Simulation summary

| Compound | Case | Method | Result |
|---|---|---|---|
| Sn(NH2)Cl···NH3 precursor complex on the gas-phase protolysis pathway to Sn(NH2)2 + HCl | 2S+1 = 1 | ωB97X-D3(BJ) | molar entropy at 298 K and 1 bar referenced to the isolated reactants -131.2 J/(mol K); Hirshfeld group charge Q of the atoms originating from the first reactant -0.23 e |
| the product complex of the gas-phase protolysis Ru(C2H5)Cp(CO)2 + HBr → Ru(C2H5)Br(CO)2 + CpH | singlet | ωB97X-D3(BJ) | molar entropy at 298 K and 1 bar referenced to the isolated reactants -151.3 J/(mol K); Hirshfeld group charge Q of the atoms originating from the first reactant 0.29 e |
| product complex of the gas-phase protolysis Ru(C2H5)Cp(CO)2 + CH3SH → Ru(C2H5)(CH3S)(CO)2 + CpH | 2S+1 = 1 | ωB97X-D3(BJ) | molar entropy at 298 K and 1 bar referenced to the isolated reactants -175.9 J/(mol K); Hirshfeld group charge Q of the atoms originating from the first reactant 0.20 e |
| reactant complex of the gas-phase oxidative addition Ru(Me-amd)2(CO) + Si2H6 → Ru(Me-amd)2(SiH3)2(CO) | singlet; Me-amd: N,N'-dimethylacetamidinate | ωB97X-D3(BJ) | molar entropy at 298 K and 1 bar referenced to the isolated reactants -188.5 J/(mol K); length of the additional Ru-H bond between the two reactants 1.61 Å; Mayer bond order of the additional Ru–H bond between the two reactants 0.55; Hirshfeld group charge Q of the atoms originating from the first reactant 0.16 e |
| pre-reactive complex in the gas-phase insertion reaction of RuCl2(CO)3 with SiCl2 to give Ru(SiCl3)Cl(CO)3 | 2S+1 = 1 | ωB97X-D3(BJ) | molar entropy at 298 K and 1 bar referenced to the isolated reactants -187.2 J/(mol K); length of the additional Ru-Cl bond between the two reactants 2.43 Å; Mayer bond order of the additional Ru–Cl bond between the two reactants 0.59; Hirshfeld group charge Q of the atoms originating from the first reactant 0.13 e |
| the product complex of the gas-phase ligand exchange InF3 + SiH2I2 → InF2I + SiH2FI | singlet | ωB97X-D3(BJ) | molar entropy at 298 K and 1 bar referenced to the isolated reactants -144.4 J/(mol K); length of the additional In-I bond between the two reactants 2.86 Å; Mayer bond order of the additional In–I bond between the two reactants 0.41; Hirshfeld group charge Q of the atoms originating from the first reactant -0.29 e |
| product-side complex in the gas-phase protolytic ligand exchange Rh(CH2CHCH2)3 + HBr → Rh(CH2CHCH2)2Br + CH3CHCH2 | 2S+1 = 1 | ωB97X-D3(BJ) | molar entropy at 298 K and 1 bar referenced to the isolated reactants -145.2 J/(mol K); Hirshfeld group charge Q of the atoms originating from the first reactant 0.32 e |
| product-side complex in the gas-phase protolytic ligand exchange AlCl3 + HBr → AlBrCl2 + HCl | 2S+1 = 1 | ωB97X-D3(BJ) | molar entropy at 298 K and 1 bar referenced to the isolated reactants -112.3 J/(mol K); Hirshfeld group charge Q of the atoms originating from the first reactant 0.04 e |
| intermediate of the gas-phase reaction Al(CH3CH(CH3)O)(CH3)2 + Si(OH)3(Si(OH)3) → Al(CH3CH(CH3)O)(Si(OH)3)(CH3) + Si(OH)3(CH3) | singlet, whose only reacting bonds are the old Si-Si and the new Si-C; second reactant: a molecular model of an oxygen vacancy, which is an Si-Si bond; surface modeled: silica | ωB97X-D3(BJ) | molar entropy at 298 K and 1 bar referenced to the isolated reactants -236.3 J/(mol K); Al–O bond length for the shorter additional bond between the two reactants 1.83 Å; Al–O Mayer bond order (shorter extra bond linking the reactants) 0.73; Al–O bond length for the longer additional bond between the two reactants 1.86 Å; Mayer BO (Al-O, longer additional reactant–reactant bond) 0.61; Hirshfeld group charge Q of the atoms originating from the first reactant 0.01 e |
| intermediate of the gas-phase protolysis Pt(CH3)2(cod) + PH3 → Pt(CH3)(PH2)(cod) + CH4 | singlet, whose only reacting bonds are the old Pt-C and the new Pt-P; cod: 1,5-cyclooctadiene | ωB97X-D3(BJ) | molar entropy at 298 K and 1 bar referenced to the isolated reactants -168.2 J/(mol K); length of the additional Pt-H bond between the two reactants 1.55 Å; Mayer bond order of the additional Pt–H bond between the two reactants 0.84; length of the additional C-P bond between the two reactants 4.48 Å; Mayer bond order of the additional C–P bond between the two reactants 0.13; Hirshfeld group charge Q of the atoms originating from the first reactant 0.24 e |
| product complex of the gas-phase ligand exchange W((CH3)3CN)2(N(CH3)2)2 + AlH3 → WH((CH3)3CN)2(N(CH3)2) + AlH2(N(CH3)2) | 2S+1 = 1 | ωB97X-D3(BJ) | molar entropy at 298 K and 1 bar referenced to the isolated reactants -197.6 J/(mol K); length of the additional N-Al bond between the two reactants 1.93 Å; Mayer bond order of the additional N–Al bond between the two reactants 0.65; Hirshfeld group charge Q of the atoms originating from the first reactant 0.14 e |
| reactant complex (RC) for the ligand-exchange reaction TaH3Cl2 + AlH3 → TaH4Cl + AlH2Cl in the gas phase | 2S+1 = 1 | ωB97X-D3(BJ) | molar entropy at 298 K and 1 bar referenced to the isolated reactants -152.9 J/(mol K); length of the additional Ta-Al bond between the two reactants 2.77 Å; Mayer bond order of the additional Ta–Al bond between the two reactants 0.48; length of the additional H-Al bond between the two reactants 1.72 Å; Mayer bond order of the additional H–Al bond between the two reactants 0.40; Hirshfeld group charge Q of the atoms originating from the first reactant 0.03 e |
| intermediate in the gas-phase exchange of ligands between TiI4 and Ga(CH3)3 to give Ti(CH3)I3 and Ga(CH3)2I | in the singlet state, with the new bonds and those yet to be cleaved | ωB97X-D3(BJ) | molar entropy at 298 K and 1 bar referenced to the isolated reactants -178.0 J/(mol K); length of the additional Ti-Ga bond between the two reactants 2.76 Å; Mayer bond order of the additional Ti–Ga bond between the two reactants 0.23; length of the additional Ti-C bond between the two reactants 3.00 Å; Mayer bond order of the additional Ti–C bond between the two reactants 0.13; Hirshfeld group charge Q of the atoms originating from the first reactant -0.05 e |
| intermediate in the gas-phase exchange of ligands between MoHF5 and BH3 to give MoH2F4 and BH2F | singlet, containing both reactant and product bonds, off the reaction pathway | ωB97X-D3(BJ) | molar entropy at 298 K and 1 bar referenced to the isolated reactants -148.9 J/(mol K); length of the additional Mo-B bond between the two reactants 2.58 Å; Mayer bond order of the additional Mo–B bond between the two reactants 0.23; Hirshfeld group charge Q of the atoms originating from the first reactant 0.09 e |
| product complex of the gas-phase reaction Mo(N(CH3)2)4 + C6H5OH → Mo(OC6H5)(N(CH3)2)3 + HN(CH3)2 | singlet; second reactant: a molecular model of a phenolic hydroxyl; surface modeled: an oxidised carbon mask, or a resist | ωB97X-D3(BJ) | molar entropy at 298 K and 1 bar referenced to the isolated reactants -189.1 J/(mol K); Hirshfeld group charge Q of the atoms originating from the first reactant 0.21 e |
| Al(CH3)3···CH3SH precursor complex on the gas-phase protolysis pathway to Al(CH3S)(CH3)2 + CH4 | 2S+1 = 1 | ωB97X-D3(BJ) | molar entropy at 298 K and 1 bar referenced to the isolated reactants -149.4 J/(mol K); Hirshfeld group charge Q of the atoms originating from the first reactant -0.30 e |
| intermediate of the gas-phase ligand exchange Nb(N(CH3)2)5 + AlH(CH3)2 → NbH(N(CH3)2)4 + Al(N(CH3)2)(CH3)2 | in the singlet state, with the new bonds and those yet to be cleaved | ωB97X-D3(BJ) | molar entropy at 298 K and 1 bar referenced to the isolated reactants -214.4 J/(mol K); length of the additional Nb-Al bond between the two reactants 2.93 Å; Mayer bond order of the additional Nb–Al bond between the two reactants 0.13; Hirshfeld group charge Q of the atoms originating from the first reactant 0.19 e |
| the reactant complex of the gas-phase ligand exchange SiH(N(CH3)2)3 + Al(CH3)3 → SiH(CH3)(N(CH3)2)2 + Al(N(CH3)2)(CH3)2 | singlet | ωB97X-D3(BJ) | molar entropy at 298 K and 1 bar referenced to the isolated reactants -213.2 J/(mol K); Hirshfeld group charge Q of the atoms originating from the first reactant 0.32 e |
| reactant complex (RC) for the ligand-exchange reaction WOF4 + Al(CH3)2Cl → WOClF3 + Al(CH3)2F in the gas phase | 2S+1 = 1 | ωB97X-D3(BJ) (ωB97X-V for some structures) | molar entropy at 298 K and 1 bar referenced to the isolated reactants -179.3 J/(mol K) |
| product complex of the gas-phase ligand exchange Sc(Me-amd)Cp2 + AlCl3 → ScCp2Cl + Al(Me-amd)Cl2 | singlet; Me-amd: N,N'-dimethylacetamidinate | ωB97X-D3(BJ) | molar entropy at 298 K and 1 bar referenced to the isolated reactants -199.0 J/(mol K); length of the additional Sc-Cl bond between the two reactants 2.55 Å; Mayer bond order of the additional Sc–Cl bond between the two reactants 0.57; length of the additional C-Al bond between the two reactants 2.37 Å; Mayer bond order of the additional C–Al bond between the two reactants 0.13; Hirshfeld group charge Q of the atoms originating from the first reactant 0.16 e |
| product complex of the gas-phase reaction Ru(cyclo[CHCHCHCHN])(EtCp) + Si(NH2)4 → Ru(cyclo[CHCHCHCHN])(NHSi(NH2)3) + EtCpH | singlet; second reactant: a molecular model of an amino group; surface modeled: silicon nitride; EtCpH: 1-ethylcyclopentadiene | ωB97X-D3(BJ) | molar entropy at 298 K and 1 bar referenced to the isolated reactants -182.9 J/(mol K); length of the additional Ru-N bond between the two reactants 2.16 Å; Mayer bond order of the additional Ru–N bond between the two reactants 0.47; Hirshfeld group charge Q of the atoms originating from the first reactant 0.12 e |
| the reactant complex of the gas-phase protolysis Ta(CH3)3Cl2 + HBr → Ta(CH3)3BrCl + HCl | singlet | ωB97X-D3(BJ) | molar entropy at 298 K and 1 bar referenced to the isolated reactants -110.7 J/(mol K); Hirshfeld group charge Q of the atoms originating from the first reactant -0.01 e |
| product complex for the gas-phase ligand-exchange reaction WH2(O)Cl2 + AlH3 → WH3(O)Cl + AlH2Cl | 2S+1 = 1 | ωB97X-D3(BJ) (ωB97X-V for some structures) | molar entropy at 298 K and 1 bar referenced to the isolated reactants -152.4 J/(mol K) |
| reactant complex (RC) for the ligand-exchange reaction Ti(CH3)2I2 + Al(CH3)3 → Ti(CH3)3I + Al(CH3)2I in the gas phase | 2S+1 = 1 | ωB97X-D3(BJ) | molar entropy at 298 K and 1 bar referenced to the isolated reactants -163.4 J/(mol K); Hirshfeld group charge Q of the atoms originating from the first reactant 0.23 e |
| the product complex of the gas-phase protolysis TaCp(CO)4 + N2H4 → Ta(NH2NH)(CO)4 + CpH | singlet | ωB97X-D3(BJ) | molar entropy at 298 K and 1 bar referenced to the isolated reactants -165.1 J/(mol K); Hirshfeld group charge Q of the atoms originating from the first reactant -0.01 e |
| MoBr4···N2H4 precursor complex on the gas-phase protolysis pathway to Mo(NH2NH)Br3 + HBr | in the S = 1 spin state | ωB97X-D3(BJ) | molar entropy at 298 K and 1 bar referenced to the isolated reactants -156.6 J/(mol K); Hirshfeld group charge Q of the atoms originating from the first reactant -0.19 e; spin density summed over the first reactant's atoms 1.97 |
| the reactant complex of the gas-phase oxidative addition Ru(CH2CHCHCH2)(CO)2 + CH3OH → RuH(CH2CHCHCH2)(CH3O)(CO)2 | singlet | ωB97X-D3(BJ) | molar entropy at 298 K and 1 bar referenced to the isolated reactants -164.4 J/(mol K); Hirshfeld group charge Q of the atoms originating from the first reactant -0.16 e |
| product complex of the gas-phase ligand exchange Al(CH3CH(CH3)O)(CH3)2 + Ga(CH3)3 → Al(CH3)3 + Ga(CH3CH(CH3)O)(CH3)2 | 2S+1 = 1 | ωB97X-D3(BJ) | molar entropy at 298 K and 1 bar referenced to the isolated reactants -212.0 J/(mol K); length of the additional Al-Ga bond between the two reactants 2.72 Å; Mayer bond order of the additional Al–Ga bond between the two reactants 0.12; Hirshfeld group charge Q of the atoms originating from the first reactant -0.05 e |
| reactant complex of the gas-phase silylation Cu(iPr-amd) + SiH2Cl2 → Cu(SiHCl2) + HiPr-amd | singlet; HiPr-amd: N,N'-diisopropylacetamidine, iPr-amd: N,N'-diisopropylacetamidinate | ωB97X-D3(BJ) | molar entropy at 298 K and 1 bar referenced to the isolated reactants -170.8 J/(mol K); length of the additional Cu-H bond between the two reactants 1.54 Å; Mayer bond order of the additional Cu–H bond between the two reactants 0.44; Hirshfeld group charge Q of the atoms originating from the first reactant 0.09 e |
| reactant complex of the gas-phase protolysis Cu(P(CH3)3)(acac) + N2H4 → Cu(P(CH3)3)(NH2NH) + Hacac | singlet; Hacac: acetylacetone (enol), acac: acetylacetonate | ωB97X-D3(BJ) | molar entropy at 298 K and 1 bar referenced to the isolated reactants -148.5 J/(mol K); Hirshfeld group charge Q of the atoms originating from the first reactant -0.09 e |
| reactant complex (RC) for the ligand-exchange reaction AlH(CH3)2 + BBr3 → AlH(CH3)Br + BBr2CH3 in the gas phase | 2S+1 = 1 | ωB97X-D3(BJ) | molar entropy at 298 K and 1 bar referenced to the isolated reactants -168.2 J/(mol K); length of the additional Al-B bond between the two reactants 2.52 Å; Mayer bond order of the additional Al–B bond between the two reactants 0.14; length of the additional H-B bond between the two reactants 1.25 Å; Mayer bond order of the additional H–B bond between the two reactants 0.63; Hirshfeld group charge Q of the atoms originating from the first reactant 0.15 e |
| product complex for the gas-phase ligand-exchange reaction WH3F3 + AlH3 → WH4F2 + AlH2F | 2S+1 = 1 | ωB97X-D3(BJ) | molar entropy at 298 K and 1 bar referenced to the isolated reactants -149.6 J/(mol K); length of the additional W-Al bond between the two reactants 2.90 Å; Mayer bond order of the additional W–Al bond between the two reactants 0.23; length of the additional W-H bond between the two reactants 1.76 Å; Mayer bond order of the additional W–H bond between the two reactants 0.62; length of the additional F-Al bond between the two reactants 1.72 Å |